Calculated properties

| formula | space group | case | method | remark | result |
|---|---|---|---|---|---|
| BeO (wurtzite), Mg content 41.7% of cation sites | - | unstressed single-domain crystal, disorder represented by a single Be₂₈Mg₂₀O₄₈ quasirandom cell | r2SCAN+rVV10 | not checked against measurements | piezoelectric constant d33,f of a clamped film (along c) 9.13 pm/V |
| ZnO (wurtzite), Be content 25% of cation sites | - | (0001) film, -1% epitaxial strain, one Zn₃₆Be₁₂O₄₈ SQS supercell, single-domain state | DFT (r2SCAN) | not checked against measurements | piezoelectric constant e33 0.65 C/m²; piezoelectric constant e31 -0.69 C/m²; piezoelectric constant e15 -0.47 C/m²; piezoelectric constant e31,f of a clamped film -0.98 C/m² |
| amorphous Si₃N₄ with 4.3 NH₂ and 4.3 NH per 100 Å² of surface | - | RuO4 adsorbed, cell footprint 1.16 nm² | r2SCAN+rVV10 | an electron probably moves on adsorption; its electronic state is in doubt; one patch of a glass that a learned potential made; the slab has a lower form | change in the cell's dipole moment on adsorption (positive if its positive end points outward) -0.74 e Å; zero-point correction to the adsorption energy 0.08 eV; harmonic entropy of adsorption (250 °C, 1 bar) -187 J/(mol K) |
| polar o-Hf₀.₂₅Zr₀.₇₅O₂ with 12.5% of the cations replaced by Gd and 3.12% of the O sites left vacant as compensation | - | cell and ions relaxed to zero stress, single Zr₂₁Hf₇Gd₄O₆₂ SQS cell, single-domain state, 1 along the long axis, 3 along P measured from the fluorite phase | DFT (r2SCAN) | not checked against measurements; the polar phase is strongly distorted; a more distorted form of the stress-free polar phase is lower; uncertain, as one strain is very soft; linear only in small strains | piezoelectric constant d31 -5.0 pm/V; piezoelectric constant d32 -2.7 pm/V; piezoelectric constant d15 -1.6 pm/V; piezoelectric constant d24 16.3 pm/V |
| TaCl₅ on fluorinated α-Al₂O₃(0001), bridging F density 15.3 × 10¹⁴ cm⁻² | - | undissociated, 0.73 molecules/nm² | r2SCAN+rVV10 | - | deformation energy of the surface 0.00 eV; deformation energy of the adsorbate 0.09 eV; interaction energy of the deformed adsorbate and surface -0.47 eV; nonlocal dispersion term of the adsorption energy -0.37 eV; zero-point energy change on adsorption 0.01 eV; highest harmonic wavenumber of the adsorbate 428 cm-1 |
| oxygen monovacancy in the near-interface region of HfO₂/SiO₂ on (001) Si₀.₅Ge₀.₅ under Si-matched in-plane strain | - | 0.3 Å into the Si0.5Ge0.5 from interface 1, the upper (001) face of Si0.5Ge0.5 against SiO2, total charge 0, reaction: Si-Si + H2 → Si-H + H-Si | RPBE | one path at one site in one model; not checked against measurements | energy of the initial state relative to the neutral site alone and H2 in the gas 0.01 eV; energy of the transition state relative to the neutral site alone and H2 in the gas 2.44 eV; energy of the final state relative to the neutral site alone and H2 in the gas 1.05 eV |
| amorphous-phase AlN | - | one Kr atom, static structure, most stable location in one simulation box, center-to-nearest-atom distance in undisturbed glass: 0.85 Å, shortest contact: Kr···Al 2.40 Å | r2SCAN+rVV10 | a learned potential made the glass; bonds of the glass change | harmonic wavenumber of the guest with the glass held still (highest mode) 240 cm-1; harmonic wavenumber of the guest with the glass held still (2nd highest mode) 180 cm-1; harmonic wavenumber of the guest with the glass held still (3rd highest mode) 130 cm-1 |
| CH₃C(O)CHC(CH₂)O* → CH₃CCHC(CH₂)O* + O* on the Si-terminated NiSi₂(111) surface | - | - | r2SCAN+rVV10//rev-vdW-DF2 | not checked against measurements | reaction energy (each species adsorbed separately) -0.12 eV |
| the gas-phase abstraction Ni(acac)2 + OH → Ni(CH3C(O)CHC(CH2)O)(acac) + H2O | - | acac: acetylacetonate | ωB97X-D3(BJ) | a ground state's spin is unsure | activation entropy at 298 K and 1 bar (from separated reactants, quartet path) -155.7 J/(mol K); zero-point contribution to the activation enthalpy (from separated reactants, quartet path) -4.4 kJ/mol |
| isolated system of one neutral silicon atom and one neutral arsenic atom | - | in the lowest electronic state located | scalar-relativistic r2SCAN | - | highest occupied orbital energy (1.1 Å apart) -4.10 eV; highest occupied orbital energy (1.2 Å apart) -4.61 eV; highest occupied orbital energy (1.3 Å apart) -5.14 eV; highest occupied orbital energy (1.4 Å apart) -5.64 eV; highest occupied orbital energy (1.5 Å apart) -6.05 eV; highest occupied orbital energy (1.6 Å apart) -6.37 eV |
| aqueous cleavage of the Si-O bond of SiF3-OPO(OH)2 (a cluster model of phosphosilicate glass) by F⁻ | - | 3 extra explicit H2O, [etchant] = 1 M, associative pathway | B3LYP-D4/C-PCM | this method missed its lab check | Gibbs energy rise at 25 °C (between the two points that set ωB97M-V's barrier) 34.8 kJ/mol |
| diamond cubic Si | Fd-3m | Au on Si's site next to B on Si's site, charge 0, spin 1, about C1 symmetry, nucleus: Si with 4 Si at 2.35 to 2.39 Å, 3.6 Å from the atom with the most spin | hybrid DFT (HSE06) | the ground state is unsure | net spin on the atom (in its Voronoi cell) 0.046 electrons; net s spin on the atom (in its PAW sphere) 0.004 electrons; net p spin on the atom (in its PAW sphere) 0.019 electrons; net d spin on the atom (in its PAW sphere) 0.001 electrons |
| CF/Rh(111), clean surface | - | undissociated, 1.01 molecules/nm² | r2SCAN+rVV10 | - | deformation energy of the surface 0.17 eV; deformation energy of the adsorbate 0.04 eV; interaction energy of the deformed adsorbate and surface -5.70 eV; nonlocal dispersion term of the adsorption energy -0.18 eV; zero-point energy change on adsorption 0.09 eV; highest harmonic wavenumber of the adsorbate 1157 cm-1 |
| cubic Ir (iridium) | No. 225 | freestanding 0.77-nm-thick (100)-oriented thin film, thickness: 4 atomic layers, adsorbate: F (ordered, top side only), coverage: 6.7 atoms/nm² | PBEsol on rescaled r2SCAN geometries | this method missed its lab check on elements' work functions | work function (mean of the top and bottom faces) 5.93 eV |
| MgO (magnesium monoxide) | - | pair made of a N-on-O substitution and a Na-on-Mg substitution (NO–NaMg), charge +3, C1 symmetry, local vibrational mode: the highest of 3 | PBEsol at r2SCAN's lattice | its lab check passed, but had no case like this | harmonic wavenumber 976 cm-1 |
| reaction [Co(H₂O)₆]²⁺(aq) + F⁻(aq) ⇌ [CoF(H₂O)₅]⁺(aq) + H₂O | - | - | LC-ωPBE-D3(BJ)/SMD//B3LYP-D4 with no outer waters | the same calculation in ωB97M-V/SMD missed its lab check; the method's mean absolute error on like measurements is 8.8 log units | log10 of the binding constant at 25 °C 12.8 |
| I loss from cyclic CH(SiI₃)CHCHCHCH* to cyclic CH(SiI₂)CHCHCHCH* and adsorbed I on Si-terminated CoSi₂(111) | - | - | harmonic transition-state theory on optB88-vdW//rev-vdW-DF2 | the same calculation in rev-vdW-DF2 missed its lab check on barriers | log10 of the forward rate constant in s⁻¹ (200 °C) 6.3; log10 of the forward rate constant in s⁻¹ (300 °C) 7.6; log10 of the forward rate constant in s⁻¹ (400 °C) 8.5; log10 of the backward rate constant in s⁻¹ (300 °C, per site at unit coverages) -0.7; log10 of the reaction probability per collision from the gas (300 °C) -1.9 |
| dipolar dissociation (DD) channel e⁻ + HNC → [CN]⁻ + H⁺ + e⁻ (gas phase) | - | parent molecule: hydrogen isocyanide | PBE0-D3(BJ)//ωB97X-D3(BJ) | not checked against measurements | thermochemical threshold energy at 0 K 14.58 eV |
| amorphous InGaZnO₄ with 6.9 OH/nm² | - | reaction O-H* + SiH3(NiPr2) → O-SiH3* + HNiPr2 (first ligand exchange), cell cross-section 1.16 nm² parallel to the surface | r2SCAN+rVV10 | not checked against measurements; one patch of a glass that a learned potential made | adsorption energy before reaction (negative if bound) -0.96 eV; reaction energy (from the separated reactants to the separated products) -0.77 eV; reaction energy (from the separated reactants to the separated products, at the best site found) -0.92 eV |
| GaN (gallium mononitride) | - | Ag-on-Ga substitution (AgGa), total magnetization (μB): 1 for q = -1, 0 for q = -2, metastable minimum for q = -1 | hybrid DFT (HSE06) | such values missed their lab check | relaxation energy (charge -1, from the geometry of charge -2) 0.44 eV; Huang Rhys factor (charge -1, from the geometry of charge -2) 8.3; effective phonon energy (charge -1, along the -1/-2 configuration coordinate) 44 meV; relaxation energy (charge -2, from the geometry of charge -1) 0.47 eV; Huang Rhys factor (charge -2, from the geometry of charge -1) 9.0; effective phonon energy (charge -2, along the -1/-2 configuration coordinate) 44 meV |
| gas-phase silylation Ir(CH2CHCHCH2)Cp + SiH4 → Ir(CH2CHCHCH2)(SiH3) + CpH | - | - | ωB97X-D3(BJ) | - | Ir-C distance (reacting bond in the first reactant) 2.19 Å; Ir-C Mayer bond order (reacting bond in the first reactant) 2.16; Hirshfeld charge on the Ir in the first reactant 0.15 e; H-Si distance (reacting bond in the second reactant) 1.48 Å; H-Si Mayer bond order (reacting bond in the second reactant) 0.96 |
| amorphous organosilicate dielectric (SiCOH) containing one -CH3 group per silicon atom (simulated as Si₂₂C₂₂O₃₃H₆₆) | - | reaction Si-CH3 + HF → Si-F + CH4 of one molecule with one Si-CH3 bond, minimum from a search over such bonds | r2SCAN on r2SCAN+rVV10 geometries | the same calculation in r2SCAN+rVV10 missed its lab check on reaction energies; the glass is a bond-switching model | reaction energy (from the free gas and the empty glass, with the by-product removed to the gas, negative if favourable) -1.86 eV |
| unsupported (-101) nanosheet comprising 8 cationic layers of m-ZrO₂ (P21/c) | - | unpassivated | r2SCAN+rVV10 | not checked against measurements | polar displacement of the cations relative to the anions in the film's middle (in-plane magnitude) 0.040 Å; polar displacement of the cations relative to the anions in the film's middle (out-of-plane magnitude) 0.000 Å |
| the gas-phase ligand exchange IrF6 + Al(C2H5)3 → Ir(C2H5)F5 + Al(C2H5)2F | - | - | ωB97X-D3(BJ) | - | transition-state entropy at 298 K and 1 bar (relative to the separated reactants, quartet path, step 2 of 2) -155.8 J/(mol K); zero-point contribution to the transition-state enthalpy (relative to the separated reactants, quartet path, step 2 of 2) -0.6 kJ/mol |